Calculated properties

## trigonal In$_2$Ga$_2$P$_3$As [P3m1], (11$\bar{2}$0) surface, 8.0 Å film
hybrid DFT (HSE06) results
calculated E$_g$^dir: 2.233 eV

## Tl2CuNiF6 [P4/mmm], neutral Tl vacancy, 30-atom cell, from the pure elements
vdW-DF2 results
remark: not the ground state; doubtful: it includes the strain energy of another functional's geometry
ΔE$_f$: 2.77 eV

## rhombohedral K$_5$CuSb$_2$ [R$\bar{3}$m], (10$\bar{1}$0) surface, 8.5 Å film
PET-OMat-S (machine-learned potential) results
surface energy per unit area: 0.28 J/m^2

## cubic Pd$_3$In$_7$ [Im$\bar{3}$m], Pd-site Ga (Ga$_{\mathrm{Pd}}$), 1 in 12
hybrid DFT (HSE06) results
density of states within about 0.4 eV of the Fermi energy: 0.191 states/eV per atom

## In2GaP2Sb [Imm2], Si substituting for Ga, 1 in 5
DFT-PBEsol results
remark: doubtful: it relaxed to a cell whose proportions differ from the given one's by over 8%
substitution energy E$_{sub}$: 1.14 eV

## orthorhombic GaAl$_2$P$_3$ [Cmc2$_1$]
DFT (r2SCAN) results
cell volume per atom: 20.5 Å³/atom

## NiAs-type SnCu [P63/mmc], Au substituting for Cu, 1 in 16
r2SCAN+rVV10 results
density of states within about 0.4 eV of the Fermi energy: 0.284 states/eV per atom

## trigonal CoNi$_2$Cu$_2$ [P$\bar{3}$m1]
r2SCAN+rVV10 results
remark: doubtful: it includes the strain energy of another functional's geometry
formation energy per atom: 0.02 eV/atom